DFT results

fcc Cu(111)/Cl/fcc Cu(111) junction with 12 Cl atoms per nm², listed from the bottom up, close-packed rows parallel, the two leads aligned by PBEsol (remark: the same calculation in r2SCAN missed its lab check; an idealized interface; a small or negative work is unsure) → work of separation along the weakest cleavage plane 0.03 J/m²
the Σ41 (540)[001] symmetric tilt grain boundary in fcc Al by RPBE (remark: not checked against measurements) → ideal work of separation 1.51 J/m²
Σ59 (7-13)[11-2] symmetric tilt grain boundary in rock-salt TaC by RPBE (remark: not checked against measurements) → ideal work of separation 2.48 J/m²
Σ93 (825)[11-2] symmetric tilt grain boundary in fcc Rh by r2SCAN (remark: not checked against measurements) → ideal work of separation 3.88 J/m²